First-principles data

crystal, space group, functional, remark, result
monoclinic Ba4ErRu3O12, Cm, r2SCAN shifted to the HSE06 gap, 4f levels left out, absorption coefficient at 589 nm from direct transitions 12 per μm; ideal solar cell efficiency for a 0.5 μm thick absorber with direct absorption only 26.8 %
triclinic C38H38O2, P-1, r2SCAN+rVV10 shifted to the HSE06 gap, -, absorption coefficient at 589 nm from direct transitions 6.8 per μm; ideal solar cell efficiency for a 0.5 μm thick absorber with direct absorption only 22.6 %
triclinic Na2LiNiCl6, P1, r2SCAN+U shifted to the HSE06 gap, -, absorption coefficient at 589 nm from direct transitions 18 per μm
triclinic C12H14N2S6, P-1, r2SCAN+rVV10 shifted to the HSE06 gap, -, absorption coefficient at 589 nm from direct transitions 39 per μm; ideal solar cell efficiency for a 0.5 μm thick absorber with direct absorption only 26.2 %
monoclinic KCeBr3, C2/m, r2SCAN+U shifted to the HSE06 gap, -, absorption coefficient at 589 nm from direct transitions 6.6 per μm; ideal solar cell efficiency for a 0.5 μm thick absorber with direct absorption only 23.1 %
monoclinic Ba3Ti20O40, C2/m, r2SCAN+U shifted to the HSE06 gap, -, absorption coefficient at 589 nm from direct transitions 8.8 per μm
tetragonal FeNpTiO6, P4_2nm, r2SCAN+U shifted to the HSE06 gap, -, absorption coefficient at 589 nm from direct transitions 17 per μm
RbKAs2P, Fmmm, r2SCAN+rVV10 shifted to the HSE06 gap, -, absorption coefficient at 589 nm from direct transitions 40 per μm
NaScPuBr6, P-31c, r2SCAN+rVV10 shifted to the HSE06 gap, -, absorption coefficient at 589 nm from direct transitions 2.8 per μm
monoclinic Rb2NpPuSe4, P2/m, r2SCAN+rVV10 shifted to the HSE06 gap, -, absorption coefficient at 589 nm from direct transitions 13 per μm
C31H16BF13N2, P1, r2SCAN+rVV10 shifted to the HSE06 gap, -, absorption coefficient at 589 nm from direct transitions 13 per μm
orthorhombic Sc4O4Se3, Amm2, r2SCAN shifted to the HSE06 gap, -, absorption coefficient at 589 nm from direct transitions 55 per μm
monoclinic LiHgPd2F8, C2/m, r2SCAN shifted to the HSE06 gap, -, absorption coefficient at 589 nm from direct transitions 13 per μm
monoclinic KCoMnS3, P2_1/m, r2SCAN shifted to the HSE06 gap, -, absorption coefficient at 589 nm from direct transitions 5.2 per μm
monoclinic Sr7Mn7O20, P2/m, r2SCAN+U shifted to the HSE06 gap, -, absorption coefficient at 589 nm from direct transitions 8.8 per μm
Cs2ReO2S2, C2/c, r2SCAN+rVV10 shifted to the HSE06 gap, -, absorption coefficient at 589 nm from direct transitions 12 per μm
monoclinic NaTlInCl3, P2_1/m, r2SCAN+rVV10 shifted to the HSE06 gap, -, absorption coefficient at 589 nm from direct transitions 10 per μm
C12H10Cl2Cu2N2, P21/c, r2SCAN+rVV10 shifted to the HSE06 gap, -, absorption coefficient at 589 nm from direct transitions 7.5 per μm
orthorhombic Zr2At3Cl3, Amm2, r2SCAN shifted to the HSE06 gap with spin–orbit coupling, -, absorption coefficient at 589 nm from direct transitions 15 per μm
tetragonal BaSrZnN2, I4mm, r2SCAN shifted to the HSE06 gap, -, absorption coefficient at 589 nm from direct transitions 6.6 per μm
trigonal Ba3CdTc2O9, P-3m1, r2SCAN shifted to the HSE06 gap, -, absorption coefficient at 589 nm from direct transitions 47 per μm
C24H18Cl2N2PdS2, P-1, r2SCAN+rVV10 shifted to the HSE06 gap, -, absorption coefficient at 589 nm from direct transitions 23 per μm; ideal solar cell efficiency for a 0.5 μm thick absorber with direct absorption only 18.2 %
hexagonal ordered ZrBr1.5Cl1.5, P-62m, r2SCAN+rVV10 shifted to the HSE06 gap, -, absorption coefficient at 589 nm from direct transitions 22 per μm
trigonal SrIrSiO6, P312, r2SCAN shifted to the HSE06 gap, -, absorption coefficient at 589 nm from direct transitions 6.6 per μm
C28H18N4O2, P-1, r2SCAN+rVV10 shifted to the HSE06 gap, -, absorption coefficient at 589 nm from direct transitions 6.6 per μm
triclinic Li4FeO4, P-1, r2SCAN+U shifted to the HSE06 gap, -, absorption coefficient at 589 nm from direct transitions 14 per μm
Y5Pa2O12, C2/m, r2SCAN shifted to the HSE06 gap, -, absorption coefficient at 589 nm from direct transitions 10 per μm
Na2ScTiS4, P2/m, r2SCAN shifted to the HSE06 gap, -, absorption coefficient at 589 nm from direct transitions 11 per μm